[PET-MAD-S 1.6 (machine-learned potential)] Sc3AsS2 (P-3m1), (10-10) surface, 6.4 Å film: surface energy = 1.42 J/m²
[HSE03] TiTaNb2C3 (R3m), (11-20)-oriented surface, 4.7 Å film (remark: doubtful: it includes the strain energy of another functional's geometry): surface energy = 3.47 J/m²